Formula  Space group  Case  Method  Remark  Result
Sr5BiAs2  I4/mcm  neutral missing Sr atom (V_Sr) (3-fold site), 32 atoms/cell  optB88-vdW  -  D(E) averaged from about 0.4 eV below to about 0.4 eV above E_F 0.249 states/eV per atom
alpha-UO3  P-3m1  (10-10) surface, 16.3 Å film  rVV10+U  -  E_vac − E_VBM 7.5 eV
Pd2ZnIn2  -  slab cut parallel to the (100) plane, about 10 Å thick, orientation given in the ordered crystal's axes, with magnesium in place of the outermost indium  HSE06  -  work function φ 3.8 eV
TaV3B4  Cm  -  GGA-PBEsol  -  D(E) averaged from about 0.4 eV below to about 0.4 eV above E_F 0.318 states/eV per atom; alloy formation enthalpy from the Cmcm parent compounds TaB and VB 39.85 meV/atom
Fe2Pd4Ni5  C2/m  -  HSE06  -  theoretical band gap E_g 0.0 eV
Ti3Ni4Ge2Si2  C2/m  substitutional Au impurity at the Ni site (Au_Ni), 1 of 12 replaced  r2SCAN+rVV10  -  theoretical HOMO-LUMO energy gap ΔE_HL 0.000 eV
SnSi10C  Pm  neutral Si-on-Sn antisite, 72-atom cell, from the pure elements  MS1  doubtful: it includes the strain energy of another functional's geometry  E_f -0.7 eV
Y3TaO7  Cmcm  substitutional Sr impurity at the Y site (Sr_Y) (8-fold site), 1 of 12 replaced  MACE-MPA-0 (machine-learned potential)  -  ΔE_sub 1.9 eV
LuAlSi  Cmcm  -  HISS  -  D(E) averaged from about 0.4 eV below to about 0.4 eV above E_F 0.227 states/eV per atom
LiNbRhIn  F-43m  -  HSE06  -  a 6.284 angstrom; volumetric mass density 8.500 g/cm^3; avg. NN distance r_NN 2.721 angstrom; avg. distance from Li to its 8 NNs 2.721 angstrom
K2NaNbO4  I-4  -  SevenNet-l3i5 (machine-learned potential)  -  polycrystalline shear modulus in the Voigt-Reuss-Hill approximation 12.99 GPa; aggregate Young's modulus Y (VRH) 34.89 GPa; elastic stiffness coefficient c11 60.27 GPa; elastic stiffness coefficient c12 28.27 GPa; elastic stiffness coefficient c13 32.65 GPa; elastic stiffness coefficient c33 36.93 GPa
SiBiTe3  R-3  free-standing 2D crystal, 1-layer  HSE06+D3  -  effective mass of electrons 0.14 m_0
Ti2GaN  P63/mmc  Mo substituting for Ti, 1 in 16  PET-OMat-S (machine-learned potential)  -  ΔE_sub 1.6 eV
SnGeCSi5  P222  -  r²SCAN  -  incompressibility 95 GPa
Rh3AuZn4  Pmmm  substitutional Ni impurity at the Au site (Ni_Au), 1 of 4 replaced  GGA-PBEsol  -  D(E) averaged from about 0.4 eV below to about 0.4 eV above E_F 0.426 states/eV per atom
(10-10)-oriented KRhTe2 surface  P-3m1  10.6 Å slab  HSE03+SOC  doubtful: it includes the strain energy of another functional's geometry  γ_surf 0.4 J/m²